Computed values

formula, case, theory, result
[Mo(NH3)(OH)(H2O)4]2+ in water, "octahedral structure, 2S + 1 = 4", ωB97M-V/SMD//B3LYP-D4 with no outer waters, Mo–N(NH₃) WBI 0.43; Wiberg bond index (WBI) between Mo and the hydroxo ligand 0.70; WBI_min(Mo–OH2) 0.27; largest Wiberg index between molybdenum and any aqua ligand 0.35
[MoO(NH3)(OH)3(H2O)] in aqueous solution, "distorted O_h, 2S+1 = 2", ωB97M-V/SMD//B3LYP-D4 with no outer waters, Mo–N(NH₃) WBI 0.35; Mo–O(oxo) WBI 1.82; minimum molybdenum–hydroxide Wiberg bond index 0.65; maximum Mo–OH Wiberg bond index 0.71; WBI(Mo–OH₂) 0.14